Formula & Space group & Case & Functional & Remark & Result \\
\hline
Nb2Mo2S3Se5 & P3m1 & Cr substituting for Nb (site 2 of 2), 1 in 6 & HSE06 & - & density of electronic states g(E) within roughly 0.4 eV on either side of the Fermi level 0.163 states/eV per atom; spin polarization P close to the Fermi level 9.50 %; net magnetic moment of the simulation cell (spin only) 0.672 μ_B; largest local magnetic moment (spin contribution) 2.738 μ_B \\
RuNi & P3m1 & - & r2SCAN & - & density of electronic states g(E) within roughly 0.4 eV on either side of the Fermi level 1.286 states/eV per atom \\
Mg7Sc & I4/mmm & neutral Sc vacancy, 72-atom cell & r²SCAN+rVV10 & - & density of electronic states g(E) within roughly 0.4 eV on either side of the Fermi level 0.515 states/eV per atom \\
FeCoSi & P-62m & neutral antisite Fe on the Co sublattice, 27-atom cell & HSE06 & - & density of electronic states g(E) within roughly 0.4 eV on either side of the Fermi level 0.205 states/eV per atom; spin polarization P close to the Fermi level 8.84 %; net magnetic moment of the simulation cell (spin only) 32.12 μ_B; largest local magnetic moment (spin contribution) 2.850 μ_B \\
Ti$_2$NbGe$_2$ & P4/mbm & neutral Ti monovacancy, 40-atom cell & HISS & - & density of electronic states g(E) within roughly 0.4 eV on either side of the Fermi level 0.390 states/eV per atom \\
gamma-trititanium pentoxide & - & - & r2SCAN & - & density of electronic states g(E) within roughly 0.4 eV on either side of the Fermi level 0.670 states/eV per atom \\
Hf6NiPd5Ga6 & P3 & far pair & HISS & - & density of electronic states g(E) within roughly 0.4 eV on either side of the Fermi level 0.240 states/eV per atom \\
TiMoN & P4/nmm & neutral Ti vacancy, 24-atom cell & vdW-DF-C09 & - & density of electronic states g(E) within roughly 0.4 eV on either side of the Fermi level 0.531 states/eV per atom \\
Au$_5$Ag$_7$ & Pmm2 & neutral Au self-interstitial, 36-atom cell & LDA & doubtful & density of electronic states g(E) within roughly 0.4 eV on either side of the Fermi level 0.253 states/eV per atom \\
Ga$_2$AlN$_2$As & Pm & neutral As self-interstitial, 24-atom cell & PBEsol & - & density of electronic states g(E) within roughly 0.4 eV on either side of the Fermi level 0.145 states/eV per atom \\
Hf2Ta4NbC7 & I4mm & B substituting for C (site 7 of 7), 14.3% B & HSE06 & - & density of electronic states g(E) within roughly 0.4 eV on either side of the Fermi level 0.234 states/eV per atom \\
TiTa$_2$Ru$_6$Al$_3$ & P-3m1 & substitutional W impurity at the Ta site, 25% W & r²SCAN+SOC & - & density of electronic states g(E) within roughly 0.4 eV on either side of the Fermi level 0.333 states/eV per atom \\